Relaxed structures from a DFT study of Au on Si's site next to interstitial vanadium (V, which isn't a vacancy) in Si (Fd-3m)

They can include metastable forms and reference structures, such as a clean host or a free molecule. Learned potentials proposed many of the starting structures, and made any amorphous part.

A periodic cell (AuSi215V, charge +1, net moment 1 μB), relaxed in HSE06:
217
Lattice="16.3327 0 0 0 0 16.3327 0 -16.3327 0" pbc="T T T"
Si 0.681 -15.651 0.68
Si 6.126 -15.651 0.681
Si 11.565 -15.654 0.678
Si 3.402 -12.93 0.68
Si 8.844 -12.93 0.68
Si 14.291 -12.93 0.68
Si 0.681 -10.21 0.68
Si 6.126 -10.209 0.679
Si 11.565 -10.206 0.682
Si 3.409 -7.489 0.678
Si 8.845 -7.486 0.68
Si 14.284 -7.488 0.684
Si 0.682 -4.764 0.68
Si 6.128 -4.764 0.68
Si 11.564 -4.764 0.68
Si 3.409 -2.039 0.682
Si 8.845 -2.042 0.68
Si 14.283 -2.04 0.676
Si 4.764 -14.29 2.04
Si 10.207 -14.29 2.04
Si 15.652 -14.29 2.04
Si 2.042 -11.569 2.041
Si 7.486 -11.568 2.042
Si 12.927 -11.572 2.038
Si 4.767 -8.848 2.041
Si 10.203 -8.845 2.045
Si 15.649 -8.85 2.037
Si 2.043 -6.126 2.029
Si 7.485 -6.127 2.044
Si 12.921 -6.125 2.043
Si 4.766 -3.403 2.041
Si 10.204 -3.404 2.042
Si 15.656 -3.398 2.027
Si 2.045 -0.678 2.038
Si 7.485 -0.681 2.042
Si 12.927 -0.68 2.041
Si 3.404 -15.65 3.4
Si 8.846 -15.651 3.401
Si 14.288 -15.649 3.399
Si 0.681 -12.931 3.401
Si 6.126 -12.931 3.401
Si 11.565 -12.928 3.404
Si 3.407 -10.211 3.399
Si 8.841 -10.203 3.407
Si 14.291 -10.215 3.395
Si 0.691 -7.494 3.387
Si 6.122 -7.485 3.405
Si 11.556 -7.477 3.412
Si 3.391 -4.763 3.388
Si 8.846 -4.764 3.406
Si 14.306 -4.767 3.38
Si 0.679 -2.038 3.392
Si 6.124 -2.041 3.404
Si 11.57 -2.048 3.402
Si 12.915 -8.861 4.749
Si 4.737 -6.128 4.744
Si 15.676 -6.117 4.738
Si 12.973 -3.394 4.742
Si 2.045 -14.288 4.76
Si 7.485 -14.292 4.764
Si 12.927 -14.291 4.762
Si 4.767 -11.57 4.762
Si 10.203 -11.565 4.765
Si 15.649 -11.573 4.761
Si 2.042 -8.853 4.757
Si 7.483 -8.839 4.771
Si 10.186 -6.128 4.787
Si 2.037 -3.398 4.752
Si 7.466 -3.424 4.765
Si 4.761 -0.68 4.763
Si 10.215 -0.678 4.761
Si 15.662 -0.668 4.751
Si 6.124 -15.654 6.124
Si 11.57 -15.653 6.13
Si 0.679 -15.642 6.121
Si 3.408 -12.932 6.122
Si 8.845 -12.93 6.124
Si 14.283 -12.926 6.123
Si 0.691 -10.223 6.116
Si 6.122 -10.206 6.125
Si 11.556 -10.198 6.134
Si 3.395 -7.491 6.119
Si 14.356 -7.545 6.065
Si 0.689 -4.765 6.118
Si 6.074 -4.767 6.112
Si 11.611 -4.757 6.081
Si 3.387 -2.034 6.116
Si 8.805 -2.018 6.101
Si 14.31 -2.03 6.113
Si 8.799 -7.447 6.163
Si 13.024 -6.19 7.421
Si 10.24 -3.333 7.416
Si 4.766 -14.29 7.486
Si 10.205 -14.292 7.486
Si 15.656 -14.278 7.481
Si 2.043 -11.581 7.484
Si 7.485 -11.567 7.484
Si 12.921 -11.567 7.485
Si 4.737 -8.866 7.483
Si 15.675 -8.872 7.494
Si 10.186 -8.822 7.483
Si 2.042 -6.127 7.483
Si 7.377 -6.109 7.501
Si 4.735 -3.394 7.477
Si 15.668 -3.387 7.469
Si 2.037 -0.669 7.48
Si 7.466 -0.682 7.507
Si 12.973 -0.659 7.477
Si 8.846 -15.656 8.846
Si 3.391 -15.638 8.845
Si 14.306 -15.63 8.849
Si 0.682 -12.93 8.846
Si 6.128 -12.93 8.846
Si 11.564 -12.93 8.846
Si 3.391 -10.222 8.848
Si 8.846 -10.205 8.847
Si 14.305 -10.23 8.844
Si 0.689 -7.492 8.845
Si 6.074 -7.498 8.843
Si 3.393 -4.764 8.846
Au 8.844 -4.765 8.846
V 11.594 -4.764 8.847
Si 14.345 -4.764 8.847
Si 0.689 -2.036 8.848
Si 6.074 -2.03 8.849
Si 11.611 -1.999 8.84
Si 11.611 -7.528 8.853
Si 2.043 -14.279 10.209
Si 7.485 -14.294 10.209
Si 12.921 -14.293 10.208
Si 4.766 -11.57 10.207
Si 10.204 -11.568 10.207
Si 15.656 -11.583 10.212
Si 2.037 -8.859 10.213
Si 12.973 -8.869 10.216
Si 7.466 -8.846 10.186
Si 4.735 -6.134 10.216
Si 15.669 -6.142 10.224
Si 2.042 -3.4 10.21
Si 7.378 -3.418 10.192
Si 4.737 -0.662 10.21
Si 10.186 -0.705 10.21
Si 15.676 -0.656 10.199
Si 10.24 -6.194 10.278
Si 13.024 -3.338 10.272
Si 8.799 -2.081 11.53
Si 6.122 -15.655 11.567
Si 11.556 -15.662 11.56
Si 0.691 -15.637 11.577
Si 3.409 -12.928 11.571
Si 8.845 -12.93 11.569
Si 14.284 -12.934 11.57
Si 0.679 -10.219 11.572
Si 6.124 -10.206 11.569
Si 11.57 -10.208 11.563
Si 3.387 -7.494 11.577
Si 8.805 -7.509 11.592
Si 14.31 -7.498 11.58
Si 0.689 -4.762 11.574
Si 6.074 -4.761 11.58
Si 11.612 -4.77 11.611
Si 3.395 -2.036 11.574
Si 14.356 -1.982 11.628
Si 4.767 -14.291 12.931
Si 10.203 -14.295 12.928
Si 15.649 -14.287 12.932
Si 2.045 -11.572 12.932
Si 7.485 -11.568 12.929
Si 12.927 -11.569 12.931
Si 15.662 -8.859 12.942
Si 4.761 -8.847 12.93
Si 10.215 -8.85 12.932
Si 2.037 -6.13 12.941
Si 7.466 -6.103 12.928
Si 4.738 -3.4 12.948
Si 10.186 -3.4 12.905
Si 2.042 -0.675 12.936
Si 7.484 -0.689 12.921
Si 12.915 -0.666 12.944
Si 12.973 -6.134 12.952
Si 15.675 -3.411 12.954
Si 8.841 -15.657 14.286
Si 3.407 -15.649 14.294
Si 14.291 -15.645 14.298
Si 0.681 -12.93 14.292
Si 6.126 -12.929 14.292
Si 11.565 -12.933 14.289
Si 3.404 -10.21 14.293
Si 8.845 -10.21 14.292
Si 14.288 -10.212 14.294
Si 0.679 -7.49 14.301
Si 6.124 -7.486 14.289
Si 11.57 -7.48 14.291
Si 3.391 -4.765 14.305
Si 8.847 -4.764 14.287
Si 14.305 -4.761 14.313
Si 11.556 -2.051 14.281
Si 0.691 -2.033 14.305
Si 6.122 -2.043 14.288
Si 7.485 -3.401 15.649
Si 12.921 -3.402 15.65
Si 10.203 -0.683 15.648
Si 2.042 -14.291 15.652
Si 7.486 -14.292 15.651
Si 12.927 -14.288 15.655
Si 4.764 -11.57 15.653
Si 10.207 -11.57 15.653
Si 15.652 -11.57 15.653
Si 2.045 -8.85 15.655
Si 7.485 -8.846 15.651
Si 12.927 -8.848 15.652
Si 4.766 -6.124 15.652
Si 10.205 -6.124 15.651
Si 15.656 -6.129 15.665
Si 2.043 -3.401 15.664
Si 4.767 -0.679 15.652
Si 15.649 -0.678 15.655

A periodic cell (AuSi215V, charge +1, net moment 1 μB), relaxed in HSE06:
217
Lattice="16.3327 0 0 0 0 16.3327 0 -16.3327 0" pbc="T T T"
Si 0.688 -15.65 0.683
Si 11.566 -15.646 0.687
Si 3.378 -12.901 0.704
Si 8.856 -12.931 0.682
Si 14.294 -12.931 0.686
Si 0.662 -10.191 0.684
Si 6.125 -10.209 0.685
Si 11.575 -10.201 0.687
Si 3.4 -7.489 0.683
Si 8.847 -7.49 0.682
Si 14.286 -7.482 0.68
Si 0.675 -4.772 0.678
Si 6.105 -4.77 0.691
Si 11.581 -4.775 0.668
Si 3.404 -2.052 0.662
Si 8.917 -2.13 0.722
Si 14.3 -2.041 0.68
Au 5.935 -15.57 0.763
Si 10.211 -14.285 2.048
Si 15.658 -14.289 2.044
Si 7.48 -11.57 2.047
Si 12.933 -11.567 2.044
Si 2.015 -11.54 2.048
Si 4.762 -8.848 2.044
Si 10.21 -8.844 2.046
Si 15.642 -8.835 2.046
Si 2.041 -6.123 2.041
Si 7.484 -6.129 2.038
Si 12.934 -6.124 2.048
Si 4.757 -3.395 2.04
Si 15.661 -3.4 2.042
Si 2.063 -0.669 2.035
Si 12.938 -0.68 2.037
Si 7.483 -0.648 2.045
Si 10.266 -3.451 2.11
Si 4.691 -14.164 2.169
Si 8.857 -15.651 3.402
Si 3.378 -15.629 3.432
Si 14.294 -15.647 3.402
Si 0.677 -12.924 3.409
Si 11.575 -12.927 3.406
Si 3.399 -10.201 3.41
Si 8.848 -10.209 3.401
Si 14.29 -10.204 3.406
Si 0.679 -7.481 3.404
Si 6.122 -7.486 3.404
Si 11.57 -7.483 3.405
Si 3.402 -4.762 3.403
Si 8.829 -4.776 3.421
Si 14.296 -4.758 3.401
Si 0.694 -2.032 3.394
Si 6.129 -2.035 3.387
Si 11.589 -2.02 3.426
Si 6.116 -12.874 3.459
Si 2.015 -14.285 4.793
Si 7.48 -14.286 4.763
Si 12.933 -14.289 4.766
Si 10.207 -11.569 4.764
Si 15.649 -11.565 4.768
Si 4.759 -11.527 4.806
Si 2.038 -8.841 4.767
Si 7.486 -8.847 4.764
Si 12.929 -8.846 4.766
Si 4.762 -6.123 4.763
Si 10.212 -6.128 4.772
Si 15.652 -6.122 4.764
Si 2.043 -3.398 4.761
Si 7.48 -3.395 4.769
Si 12.941 -3.404 4.772
Si 4.765 -0.667 4.755
Si 10.211 -0.672 4.778
Si 15.656 -0.679 4.76
Si 0.662 -15.649 6.142
Si 6.125 -15.648 6.124
Si 11.575 -15.646 6.132
Si 3.399 -12.923 6.132
Si 8.848 -12.932 6.124
Si 14.29 -12.927 6.129
Si 0.68 -10.206 6.127
Si 6.125 -10.184 6.149
Si 11.568 -10.208 6.125
Si 3.401 -7.482 6.126
Si 8.846 -7.488 6.125
Si 14.292 -7.485 6.124
Si 0.681 -4.76 6.121
Si 6.12 -4.764 6.125
Si 11.571 -4.761 6.126
Si 3.408 -2.037 6.117
Si 8.847 -2.038 6.126
Si 14.298 -2.037 6.126
Si 4.762 -14.289 7.485
Si 10.21 -14.287 7.489
Si 15.642 -14.287 7.498
Si 2.038 -11.566 7.492
Si 7.486 -11.569 7.486
Si 12.929 -11.567 7.487
Si 4.759 -8.837 7.496
Si 10.208 -8.848 7.485
Si 15.652 -8.846 7.487
Si 2.037 -6.123 7.483
Si 7.485 -6.126 7.482
Si 12.931 -6.126 7.485
Si 4.76 -3.402 7.482
Si 10.209 -3.402 7.483
Si 15.654 -3.403 7.484
Si 2.042 -0.679 7.481
Si 7.484 -0.678 7.484
Si 12.932 -0.679 7.486
Si 8.847 -15.652 8.843
Si 3.4 -15.65 8.844
Si 6.122 -12.929 8.847
Si 11.57 -12.928 8.85
Si 8.846 -10.208 8.845
Si 14.292 -10.209 8.848
Si 0.681 -7.487 8.846
Si 6.126 -7.49 8.843
Si 11.571 -7.489 8.844
Si 3.4 -4.765 8.841
Si 8.852 -4.769 8.838
Si 14.293 -4.765 8.843
Si 0.682 -2.041 8.841
Si 6.124 -2.043 8.84
Si 11.572 -2.043 8.844
Si 14.286 -15.653 8.851
Si 0.679 -12.929 8.852
Si 3.401 -10.207 8.851
Si 2.041 -14.292 10.21
Si 7.484 -14.295 10.204
Si 12.934 -14.285 10.209
Si 4.762 -11.57 10.21
Si 10.212 -11.561 10.205
Si 15.652 -11.569 10.211
Si 2.037 -8.85 10.21
Si 7.485 -8.851 10.207
Si 12.931 -8.848 10.207
Si 4.755 -6.146 10.187
Si 10.208 -6.131 10.202
Si 15.651 -6.127 10.206
Si 2.035 -3.408 10.2
Si 7.484 -3.412 10.192
Si 12.933 -3.405 10.203
Si 4.761 -0.685 10.199
Si 10.206 -0.681 10.201
Si 15.652 -0.681 10.201
Si 6.136 -4.807 11.526
Si 0.675 -15.655 11.561
Si 11.581 -15.665 11.559
Si 6.105 -15.642 11.563
Si 3.402 -12.93 11.571
Si 8.829 -12.912 11.556
Si 14.296 -12.932 11.575
Si 0.681 -10.212 11.573
Si 6.12 -10.208 11.569
Si 11.571 -10.207 11.572
Si 3.4 -7.492 11.568
Si 8.852 -7.495 11.564
Si 14.293 -7.49 11.568
Si 0.678 -4.766 11.567
Si 11.577 -4.776 11.557
Si 8.858 -2.064 11.555
Si 3.389 -2.037 11.554
Si 14.297 -2.047 11.561
Si 4.728 -3.487 12.846
Si 4.757 -14.293 12.938
Si 15.661 -14.291 12.933
Si 10.266 -14.222 12.882
Si 2.043 -11.572 12.935
Si 7.48 -11.564 12.938
Si 12.941 -11.561 12.929
Si 4.76 -8.851 12.931
Si 10.209 -8.85 12.931
Si 15.654 -8.849 12.93
Si 2.035 -6.133 12.925
Si 7.484 -6.141 12.921
Si 12.933 -6.13 12.928
Si 10.218 -3.416 12.917
Si 15.653 -3.405 12.928
Si 2.031 -0.68 12.923
Si 7.487 -0.687 12.885
Si 12.946 -0.68 12.925
Si 8.917 -15.612 14.203
Si 6.045 -2.131 14.202
Si 3.404 -15.671 14.28
Si 14.3 -15.654 14.292
Si 0.694 -12.939 14.301
Si 6.129 -12.946 14.298
Si 11.589 -12.907 14.313
Si 3.408 -10.216 14.296
Si 8.847 -10.207 14.295
Si 14.298 -10.207 14.296
Si 0.682 -7.492 14.292
Si 6.124 -7.493 14.29
Si 11.572 -7.489 14.29
Si 3.389 -4.779 14.296
Si 8.858 -4.778 14.269
Si 14.297 -4.772 14.287
Si 11.594 -2.068 14.265
Si 0.681 -2.045 14.288
Si 4.761 -6.134 15.648
Si 7.487 -3.448 15.646
Si 4.758 -0.748 15.585
V 7.536 -0.697 15.635
Si 10.255 -0.704 15.629
Si 2.063 -14.298 15.664
Si 7.483 -14.288 15.685
Si 12.938 -14.296 15.653
Si 4.765 -11.578 15.666
Si 10.211 -11.555 15.661
Si 15.656 -11.573 15.654
Si 2.042 -8.852 15.654
Si 7.484 -8.85 15.655
Si 12.932 -8.847 15.654
Si 10.206 -6.132 15.652
Si 15.652 -6.132 15.652
Si 2.032 -3.41 15.653
Si 12.946 -3.408 15.653
Si 15.661 -0.68 15.653

A periodic cell (AuSi215V, net moment 2 μB), relaxed in HSE06:
217
Lattice="16.3327 0 0 0 0 16.3327 0 -16.3327 0" pbc="T T T"
Si 0.673 -15.658 0.676
Si 6.122 -15.652 0.68
Si 3.402 -12.934 0.678
Si 8.833 -12.916 0.674
Si 14.274 -12.933 0.687
Si 0.674 -10.217 0.673
Si 6.121 -10.207 0.681
Si 11.569 -10.211 0.682
Si 3.402 -7.489 0.678
Si 8.843 -7.493 0.685
Si 14.291 -7.492 0.678
Si 0.7 -4.777 0.66
Si 6.119 -4.765 0.683
Si 11.553 -4.774 0.687
Si 14.339 -2.108 0.746
Si 3.402 -2.04 0.678
Si 8.845 -2.049 0.688
Si 11.48 -15.566 0.754
Si 4.766 -14.287 2.043
Si 15.655 -14.282 2.032
Si 2.041 -11.569 2.038
Si 7.48 -11.562 2.046
Si 12.937 -11.561 2.048
Si 10.209 -8.85 2.042
Si 15.653 -8.851 2.04
Si 4.762 -8.846 2.041
Si 2.047 -6.13 2.042
Si 7.483 -6.127 2.041
Si 12.929 -6.132 2.038
Si 4.759 -3.403 2.041
Si 10.202 -3.409 2.047
Si 2.05 -0.669 2.037
Si 7.478 -0.682 2.043
Si 10.129 -14.257 2.115
Si 15.712 -3.447 2.085
Si 12.916 -0.676 2.071
Si 8.81 -15.664 3.439
Si 3.407 -15.648 3.405
Si 14.301 -15.637 3.398
Si 0.681 -12.929 3.401
Si 6.124 -12.928 3.406
Si 11.575 -12.919 3.413
Si 3.401 -10.207 3.4
Si 8.848 -10.208 3.406
Si 14.289 -10.202 3.41
Si 0.679 -7.487 3.399
Si 6.123 -7.487 3.403
Si 11.567 -7.489 3.405
Si 3.402 -4.764 3.402
Si 8.841 -4.769 3.407
Si 14.279 -4.771 3.409
Si 0.7 -2.022 3.415
Si 6.12 -2.045 3.403
Si 11.553 -2.049 3.412
Si 2.042 -14.289 4.763
Si 7.471 -14.285 4.783
Si 12.928 -14.292 4.768
Si 4.762 -11.565 4.763
Si 10.207 -11.565 4.772
Si 15.652 -11.568 4.763
Si 2.042 -8.845 4.761
Si 7.486 -8.847 4.765
Si 12.93 -8.846 4.769
Si 4.763 -6.125 4.764
Si 10.207 -6.127 4.765
Si 15.655 -6.125 4.763
Si 2.047 -3.404 4.768
Si 7.483 -3.403 4.765
Si 12.929 -3.4 4.77
Si 4.763 -0.679 4.764
Si 10.202 -0.68 4.778
Si 15.647 -0.677 4.766
Si 6.121 -15.654 6.127
Si 11.571 -15.653 6.132
Si 0.681 -15.649 6.126
Si 3.405 -12.928 6.123
Si 8.851 -12.931 6.132
Si 14.294 -12.93 6.127
Si 0.682 -10.206 6.121
Si 6.126 -10.209 6.126
Si 11.572 -10.21 6.131
Si 3.402 -7.486 6.124
Si 8.847 -7.488 6.126
Si 14.29 -7.481 6.12
Si 0.679 -4.76 6.125
Si 6.123 -4.765 6.125
Si 11.567 -4.767 6.127
Si 3.402 -2.039 6.127
Si 8.843 -2.047 6.131
Si 14.291 -2.04 6.13
Si 4.776 -14.287 7.476
Si 10.213 -14.291 7.494
Si 15.653 -14.291 7.49
Si 2.043 -11.566 7.482
Si 7.49 -11.568 7.488
Si 12.932 -11.573 7.492
Si 4.765 -8.847 7.485
Si 10.209 -8.849 7.487
Si 15.655 -8.836 7.475
Si 2.042 -6.123 7.484
Si 7.486 -6.126 7.485
Si 12.931 -6.131 7.484
Si 4.762 -3.403 7.485
Si 10.209 -3.404 7.488
Si 15.653 -3.401 7.49
Si 2.04 -0.68 7.487
Si 7.481 -0.681 7.486
Si 12.932 -0.679 7.494
Si 3.427 -15.651 8.822
Si 8.843 -15.655 8.843
Si 0.687 -12.926 8.843
Si 6.131 -12.929 8.846
Si 3.405 -10.208 8.846
Si 8.853 -10.211 8.849
Si 14.296 -10.193 8.831
Si 0.682 -7.483 8.844
Si 6.126 -7.487 8.847
Si 11.572 -7.493 8.848
Si 3.401 -4.761 8.845
Si 8.848 -4.767 8.846
Si 14.289 -4.772 8.84
Si 6.121 -2.043 8.845
Si 11.569 -2.044 8.85
Si 14.295 -15.652 8.856
Si 11.582 -12.942 8.863
Si 0.674 -2.035 8.855
Si 2.083 -14.289 10.17
Si 7.49 -14.291 10.209
Si 12.943 -14.301 10.235
Si 4.771 -11.567 10.205
Si 10.216 -11.573 10.211
Si 15.655 -11.548 10.186
Si 12.932 -8.854 10.211
Si 2.043 -8.844 10.204
Si 7.49 -8.85 10.206
Si 4.762 -6.124 10.203
Si 10.207 -6.133 10.204
Si 15.652 -6.125 10.206
Si 2.041 -3.399 10.208
Si 7.48 -3.408 10.201
Si 12.937 -3.41 10.199
Si 4.764 -0.68 10.206
Si 10.206 -0.677 10.203
Si 15.652 -0.674 10.226
Si 0.733 -15.632 11.525
Si 6.125 -15.65 11.567
Si 11.57 -15.679 11.583
Si 3.411 -12.924 11.563
Si 8.855 -12.933 11.571
Si 14.326 -12.918 11.556
Si 0.687 -10.205 11.565
Si 6.131 -10.208 11.568
Si 11.582 -10.225 11.58
Si 3.404 -7.485 11.566
Si 8.851 -7.494 11.569
Si 14.294 -7.489 11.568
Si 0.681 -4.763 11.567
Si 6.124 -4.768 11.566
Si 11.575 -4.775 11.557
Si 3.402 -2.04 11.572
Si 8.833 -2.036 11.554
Si 14.273 -2.049 11.571
Si 15.799 -14.205 12.843
Si 4.764 -14.289 12.927
Si 10.224 -14.291 12.929
Si 7.49 -11.57 12.929
Si 12.943 -11.596 12.939
Si 2.082 -11.532 12.927
Si 10.213 -8.856 12.929
Si 15.653 -8.852 12.929
Si 4.775 -8.837 12.925
Si 2.042 -6.125 12.927
Si 7.471 -6.145 12.924
Si 12.928 -6.13 12.93
Si 10.129 -3.477 12.895
Si 4.766 -3.404 12.926
Si 15.655 -3.394 12.921
Si 2.039 -0.673 12.925
Si 7.482 -0.681 12.93
Si 12.902 -0.732 12.934
Au 14.357 -15.498 14.137
Si 11.48 -2.116 14.204
Si 3.402 -15.65 14.288
Si 8.846 -15.638 14.277
Si 0.733 -12.887 14.27
Si 6.125 -12.929 14.288
Si 11.57 -12.945 14.317
Si 3.426 -10.184 14.289
Si 8.843 -10.205 14.294
Si 14.295 -10.218 14.291
Si 0.681 -7.488 14.287
Si 6.121 -7.488 14.293
Si 11.571 -7.494 14.291
Si 3.407 -4.766 14.286
Si 8.81 -4.801 14.302
Si 14.301 -4.76 14.275
Si 0.673 -2.038 14.296
Si 6.122 -2.042 14.29
Si 2.039 -14.287 15.644
Si 10.206 -11.565 15.647
Si 15.652 -11.588 15.644
Si 15.647 -6.128 15.648
Si 2.049 -3.399 15.64
Si 12.916 -3.433 15.647
Si 4.762 -0.678 15.649
Si 10.183 -0.677 15.648
Si 15.654 -0.627 15.598
Si 7.482 -14.292 15.652
Si 12.902 -14.295 15.703
Si 4.764 -11.568 15.651
Si 12.932 -8.856 15.65
Si 2.04 -8.849 15.651
Si 7.481 -8.847 15.652
Si 4.762 -6.126 15.65
Si 10.202 -6.139 15.651
Si 7.478 -3.405 15.653
V 12.944 -0.705 15.676
